Within r²SCAN+SOC, the neutral Ag vacancy in Ca3Pd7Ag2 [C2/m, no. 12] (supercell size: 36 atoms) is found to have a N(E) within ~0.4 eV of EF of 0.441 states/eV per atom.
P at the S position (3-fold site) in Sb2S2Se [C2/m, no. 12] (site fraction 1/12) was studied in LDA, where its substitutional energy equals 1.24 eV.
Within r²SCAN, the neutral Au vacancy (13-fold site) in NiAu3 [P4/mmm, no. 123] (supercell size: 32 atoms) is found to have an average outward movement of the atoms coordinating the defect site of -0.060 Å and a maximum atomic displacement in the host lattice of 0.105 Å.
Within GGA-PBEsol, FeCo2NiPd [P-1] is found to have a N(E) within ~0.4 eV of EF of 1.064 states/eV per atom, a spin polarisation near the Fermi level of -55.67 %, a largest local magnetic moment (spin contribution) of 2.593 Bohr magnetons and an E_mix (ref. FeCo2Ni2 and FeCo2Pd2, both C2/m) of 10.02 meV per atom.
the Co2PtNi4(010) surface [Imm2, no. 44] (7.0-Å-thick slab) was studied in GGA-PBEsol, where its N(E) within ~0.2 eV of EF equals 1.400 states/eV per atom, its spin polarisation near the Fermi level equals -74.23 % and its largest local magnetic moment (spin contribution) equals 1.953 Bohr magnetons.
Within GGA-PBEsol, LaY3Cu4S4Te4 [P1, no. 1] is found to have an E_form of -1.25 eV atom⁻¹.
Within GGA-PBEsol, the neutral Te vacancy in AuCu2GaTe4 [I-42m, no. 121] (supercell size: 32 atoms) is found to have a N(E) within ~0.4 eV of EF of 0.480 states/eV per atom.
the Sc3SbSe2(010) surface [C2/c, no. 15] (5.9-Å-thick slab) was studied in HSE (remark: doubtful: it includes the strain energy of another functional's geometry), where its surface energy γ equals 0.87 J m-2.
the Sr2PtSn6(10-10) surface [P-3m1, no. 164] (11.6-Å-thick slab) was studied in r²SCAN, where its mean distance to the closest neighbouring atom equals 2.892 Å, its film thickness measured between the outermost atomic centers equals 9.775 Å and its shortest interatomic distance d_min equals 2.668 Å.
Within PET-OMAD-S (machine-learned potential), Cs4Ca2Cl4IBr3 [Amm2, no. 38] is found to have a compression modulus of 17 GPa.
Within WC, a neutral As vacancy in LaCu4AsP2 [P4/nmm] (32-atom cell) is found to have a N(E) within ~0.4 eV of EF of 0.220 states/eV per atom.
Within PBEsol+D3(BJ), S at the Cl position (site 1 of 3) in CsAlCl4 [Pnma, no. 62] (site fraction 1/32) is found to have a total spin moment per cell of 1 Bohr magnetons and a largest local magnetic moment (spin contribution) of 0.788 Bohr magnetons.